Simulation summary

Compound & Symmetry & Case & Method & Remark & Result \\
\hline
W & Im-3m, cubic & Sb_W at the 1/2⟨111⟩ screw dislocation, dislocation with b = 1/2⟨111⟩ lying along ⟨111⟩, defect–image distance 8.2 Å along the line & r2SCAN on PBEsol geometries & this method missed its lab check & defect–dislocation binding energy, positive for attraction 1.02 eV \\
Si & Fd-3m, cubic & tantalum interstitial at the 90° Shockley partial, Burgers vector 1/6⟨112⟩, line along ⟨110⟩, glide plane (111), core structure: glide set, with the double-period reconstruction, one defect per 15.4 Å of line & r2SCAN & this method missed its lab check & binding energy to the dislocation in charge state 0 (positive = attractive) 0.80 eV; binding energy to the dislocation in charge state +1 (positive = attractive) 0.77 eV; binding energy to the dislocation in charge state -1 (positive = attractive) 0.79 eV \\
SiC & P6$_{3}$mc, hexagonal & substitutional Ti on the Si site at the C core of the basal 90° Shockley partial dislocation, 4H polytype, Burgers vector 1/3⟨1-100⟩, line along ⟨11-20⟩, glide plane (0001), core structure: glide set, with the single-period reconstruction, one defect per 12.3 Å of line & r2SCAN & this method missed its lab check in Si & binding energy to the dislocation in charge state 0 (positive = attractive) 1.10 eV \\
GaAs & F-43m, cubic & substitutional Cu on the Ga site at the As-core 90° Shockley partial, Burgers vector 1/6⟨112⟩, line along ⟨110⟩, glide plane (111), core structure: glide set, with the double-period reconstruction, one defect per 16.0 Å of line & dielectric-dependent r2SCAN hybrid on r2SCAN geometries & the same calculation in r2SCAN missed its lab check in Si; includes the potential of a charged line, which depends on the cell & binding energy to the dislocation in charge state -2 (positive = attractive) 1.17 eV \\
Mo & Im-3m, cubic & Mn_Mo at a ⟨100⟩-type edge dislocation, b = ⟨100⟩, line direction ⟨011⟩, slip plane (011), defect spacing of 8.9 Å along the line & RPBE on PBEsol geometries & the same calculation in r2SCAN missed its lab check in other metals & defect–dislocation binding energy, positive for attraction 1.26 eV \\
Rh & Fm-3m & Al on Rh's site at the 1/2⟨110⟩ 60° dislocation, Burgers vector 1/2⟨110⟩, line along ⟨110⟩, glide plane (111), one defect per 8.0 Å of line & PBEsol & the same calculation in r2SCAN missed its lab check in other metals & defect–dislocation binding energy, positive for attraction 0.24 eV \\
Ge & Fd-3m, cubic & interstitial cobalt atom at a pure-edge Lomer dislocation, Burgers vector 1/2⟨110⟩, line along ⟨110⟩, glide plane (001), core structure: 5/7 ring, one defect per 16.1 Å of line & dielectric-dependent r2SCAN hybrid on r2SCAN geometries & the same calculation in r2SCAN missed its lab check in Si; an electronic state is unsure; the crystal between the cell's cores is strongly sheared & binding energy to the dislocation in charge state +1 (positive = attractive) 0.13 eV \\
GaN & P6$_{3}$mc, hexagonal & H substituting for N at a c-type threading screw dislocation (TSD), b = [0001], line direction [0001], lowest-energy core found, one defect every 10.4 Å along the line & r2SCAN & this method missed its lab check in Si & binding energy to the dislocation (positive = attractive) for a mid-gap Fermi level, charge state +1 at the core and +2 in the bulk 4.52 eV; binding energy to the dislocation in charge state +2 (positive = attractive) 4.35 eV; binding energy to the dislocation in charge state +1 (positive = attractive) 5.21 eV; binding energy to the dislocation in charge state 0 (positive = attractive) 5.55 eV \\